Simulation summary

[r²SCAN molecular dynamics] Si (Fd-3m), PKA on the Si sublattice, PKA coordinated by 4 Si, 144-atom supercell, 0 K, recoil direction [-1 -0.32 -0.49], 54° from the direction to a bonded neighbor, impact parameter 0.6 Å with the Si atom 4.5 Å ahead, single trajectory, PKA energy 15.7 eV: ΔE_pot at 38.01 fs (relative to the pristine crystal) = 10.77 eV, ΔE_pot at 56.5 fs (relative to the pristine crystal) = 10.98 eV, ΔE_pot at 83.99 fs (relative to the pristine crystal) = 13.76 eV